With PBEsol on rescaled r²SCAN geometries, we obtain for a freestanding [111]-oriented nanowire, 0.57 nm in diameter, of cubic Nb (space group Im-3m) (4 atoms per repeat) (remark: not checked against measurements) an excess energy with respect to bulk at 0 K of 2.165 eV/atom and an excess energy normalized by the nominal surface area at 0 K of 2.76 J m-2.
Calculations on the solute Sn on the (100) surface of Cu (space group Fm-3m) (unreconstructed, with the step along [011], on the vicinal (9 -1 1) surface with terraces 11.4 Å wide, one Sn per 7.6 Å of step, with Sn in place of a top-layer Cu atom in the terrace's middle) with DFT (PBEsol) yield a height h above the ideal (unrelaxed) terrace of 0.52 angstrom and a closest Sn-Cu contact of 2.62 angstrom.
Calculations on Br(O) in tetragonal GeO2 with r²SCAN with HSE06 band edges (remark: a further charge may be stable; this method missed its lab check) yield a highest stable defect charge state of 1 e and a minimum stable charge state of 0.00 e.
Calculations on Al(CH3)F2/NiAl(110) with mixed Al/Ni termination with rev-vdW-DF2 (remark: this method missed its lab check on binding energies) yield a harmonic Gibbs free energy of adsorption at 10 Pa and 200 °C of -0.40 eV, a harmonic Gibbs free energy of adsorption at 10 Pa and 300 °C of -0.13 eV and a harmonic Gibbs free energy of adsorption at 10 Pa and 400 °C of 0.14 eV.